Simulation summary

crystal	system	functional	remark	d_H-Al (new bond, product) [Å]
glassy AlF3	ligand transfer F* + AlH(CH3)2 → H* + AlF(CH3)2, which hands H to a top Al atom (originally bonded to 5 F), 1.39 nm² slab cell	r²SCAN+rVV10	one site of one small amorphous model	1.55